Computed values

compound & space group & case & method & remark & result & expt. \\
\hline
La$_6$Al$_2$NO & #225 & Pb substituting for Al (PbAl), 1 of 8 replaced & HSE06 & - & density of states N(E) averaged over approximately E$_F$ ± 0.4 eV 0.398 states/eV per atom & - \\
LaNi$_4$Ge$_2$(101) surface & #140 & t$_{film}$ = 5.2 Å & r²SCAN & - & work function 3.53 eV & - \\
MgNi$_4$Ga$_3$ & #166 & In substituting for Ga (InGa) (8-fold site), 1 of 12 replaced & LDA & doubtful: it includes the strain energy of another functional's geometry & substitutional energy 0.99 eV & - \\
Sr2AgGa & P21/m & - & r²SCAN & - & lattice constant a 6.082 Å; lattice constant b 4.756 Å; c 9.046 Å & - \\
LaYCo$_4$ & #47 & Rh substituting for Co (RhCo) (site 2 of 2), 1 of 16 replaced & PBEsol & - & lattice constant a 3.857 Å; lattice constant b 4.077 Å; c 6.708 Å; average distance from the impurity site to the 3 nearest atoms 2.375 Å; volumetric strain based on volume per atom 1.130 % & - \\
Ta$_2$Cr(001) surface & #139 & t$_{film}$ = 9.7 Å & OFR2 & - & work function 4.16 eV & - \\
MgLa$_2$Ir$_3$Ge$_4$ & #21 & Ga substituting for Ge (GaGe) (site 1 of 3), 1 of 12 replaced & r²SCAN & - & substitutional energy 0.07 eV & - \\
Sr$_5$Al$_5$Sn & #187 & neutral Al vacancy defect (VAl) (6-fold site), 44-atom host supercell & SCAN+rVV10 & - & density of states N(E) averaged over approximately E$_F$ ± 0.4 eV 0.338 states/eV per atom & - \\
Zr$_2$Ga & #194 & - & HSEsol & - & density of states N(E) averaged over approximately E$_F$ ± 0.4 eV 0.738 states/eV per atom & - \\
LaYAl$_2$ & #225 & Zn substituting for Al (ZnAl), 1 of 16 replaced & r2SCAN+rVV10 & - & density of states N(E) averaged over approximately E$_F$ ± 0.4 eV 0.415 states/eV per atom & - \\
Pt$_2$Pd & #139 & - & r²SCAN & - & lattice constant a 2.781 Å; c 11.74 Å; mass density 18.16 g/cm^3; average nearest-neighbor distance ⟨d$_{NN}$⟩ 2.769 Å; closest atom–atom distance 2.769 Å & - \\
RuRh$_3$Co$_2$(11$\bar{2}$0) surface & #156 & t$_{film}$ = 4.0 Å & HSE06 & - & work function 4.46 eV & - \\
Sn$_2$Pb$_2$SeTe$_3$ & #8 & - & LDA & - & theoretical energy band gap 0.18 eV & - \\
Ni2VP3 & Pmc21 & (010) surface, 8.6 Å film & r²SCAN & - & density of states N(E) averaged over approximately E$_F$ ± 0.2 eV 0.478 states/eV per atom; spin polarization near E$_F$ -4.85 %; maximum atom-resolved spin moment 1.443 μ_B & - \\
UPS & #129 & - & HISS & - & maximum atom-resolved spin moment 1.852 μ_B & ordered moment = 1.6 μB (ZrSiS type, for U) \\
titanium dioxide (TiO$_2$) & - & (001) slab, approximately 7 Å thick & PBEsol & - & ionization potential (IP) 5.70 eV & - \\
In$_2$Ga$_2$PSb$_3$ & #156 & - & EV93 & - & theoretical energy band gap 0.00 eV & - \\
FeCo$_3$Pd$_2$(11$\bar{2}$0) surface & #156 & t$_{film}$ = 3.9 Å & HSE06 & - & magnetization M 1.69 Bohr magnetons per atom & - \\
SnZnS2 & Cm & sheet, 3 layers & MS-PBEl & - & theoretical energy band gap 1.82 eV & - \\
HfNb$_7$C$_6$Si$_2$ & #156 & - & LDA & - & density of states N(E) averaged over approximately E$_F$ ± 0.4 eV 0.404 states/eV per atom & - \\
Mg3Zn2 & Immm & (100) surface, 4.4 Å film & HSE06 & doubtful & density of states N(E) averaged over approximately E$_F$ ± 0.2 eV 0.319 states/eV per atom & - \\
WRh3 & P63/mmc & Pd substituting for Rh, 1 in 18 & HSE06 & - & substitutional energy 0.60 eV & - \\
Hf$_3$TiS$_3$Se$_5$ & #6 & nanosheet, 1-layer-thick film & vdW-DF-cx & - & CBM depth below vacuum 5.39 eV & - \\
Sr$_2$SbSnP & #2 & Cd substituting for Sb (CdSb), 1 of 6 replaced & r2SCAN+rVV10 & - & theoretical electronic gap between occupied and empty levels 0.176 eV & - \\